rev-vdW-DF2 predicts that the band of the N-H stretch of hydrogen-bonded NH2 bonded to Si (the higher in wavenumber of 2 such; one mode per cell) at the reacting site before the step N-Hf(NH2)(NMe2)2* + NH3 → N-Hf(NH2)2(NMe2)* + HNMe2 (earlier: Hf(NMe2)4 binds at N-H and loses NMe2 as HNMe2, then NH3 replaces the grafted group's NMe2 with NH2, releasing HNMe2) on β-Si$_{3}$N$_{4}$(0001) functionalized with NH$_{2}$ at 6.0/nm² and NH at 6.0/nm² (cell area 1.5 nm²) has an average interatomic distance in the bonds that stretch of 1.021 angstrom.
DFT-PBEsol predicts that the band of the O-H stretch of weakly hydrogen-bonded OH bonded to Hf and Si (one mode per cell) at the reacting site after the step Ta-O-H* + HfCl4 → Ta-O-HfCl3* + HCl (earlier: TaCl5 binds at O-H and loses Cl as HCl, then H2O replaces the grafted group's Cl with OH, releasing HCl (four times)) on hydroxylated α-cristobalite SiO$_{2}$(101) (single silanols, 4.9 OH/nm²) (cell area 1.6 nm²) (remark: the product may have lower forms) has an average interatomic distance in the bonds that stretch of 0.995 angstrom.
rev-vdW-DF2 predicts that the band of the Si-H stretch of SiH bonded to two Si and Sn (one mode per cell) at the reacting site after the step H* + H* → H2(g) (at neighbouring atoms of two dimers in one row (Si-H and Sn-H)) on H-capped (001) face of silicon with 2×1 periodicity (cell area 2.4 nm²) (remark: the product may have lower forms) has an average interatomic distance in the bonds that stretch of 1.510 angstrom.
DFT-PBEsol predicts that the band of the C-C stretch of CH3 bonded to C (mixed with the symmetric N-C stretch of CH bonded to two C and N; Ru-N stretch of N bonded to two C and Ru; the 4th highest in wavenumber of 4 such; one mode per cell) at the reacting site after the step SiH3(NiPr2) → SiH3* + NiPr2* on bare Ru(0001) (1.0 nm² cell) (remark: the product may have lower forms) has an average interatomic distance in the bonds that stretch of 1.525 angstrom.
rev-vdW-DF2 gives the band of the C-H stretch of CH bonded to two C and N (2 modes per cell) at the reacting site after the step SiH3(NiPr2) → SiH3* + NiPr2* on clean Mo(110) surface (cell area 1.1 nm²) (remark: the product may have lower forms) an average interatomic distance in the bonds that stretch of 1.133 angstrom.
DFT-PBEsol gives the band of the antisymmetric C-F stretch of CF bonded to C and two F (the lower in wavenumber of 2 such; one mode per cell) at the reacting site after the step OH* + CF3COOH → O2CCF3* + H2O on hydroxylated monoclinic HfO$_{2}$($\bar{1}$11) slab carrying 2.3 bridging and 2.3 terminal OH groups per square nanometer (cell area 1.3 nm²) (remark: the product may have lower forms) an average interatomic distance in the bonds that stretch of 1.352 angstrom.
DFT-PBEsol gives the band of the Al-O stretch of O bonded to Al and Ga (mixed with the Ga-O stretch of O bonded to Al and Ga; one mode per cell) at the reacting site after the step AlMe2* → AlMe* + Me* (earlier: AlMe3 monomer dissociates at its bond to Me) on adsorbate-free amorphous InGaZnO$_{4}$ (cell area 1.2 nm²) (remark: one small patch, and a learned potential made the glass; the product may have lower forms) an average interatomic distance in the bonds that stretch of 1.698 angstrom.
DFT-PBEsol gives the band of the O-H stretch of hydrogen-bonded OH bonded to two Al (2 modes per cell) at the reacting site before the step O-H* + (O)2MoF4* → (O)3MoF3* + HF (earlier: MoF6 binds at O-H and loses F as HF, then the grafted group loses F as HF to another O-H) on hydroxylated α-Al2O3(0001), with 15.3 bridging OH per nm² (1.4 nm² cell) an average interatomic distance in the bonds that stretch of 0.985 angstrom.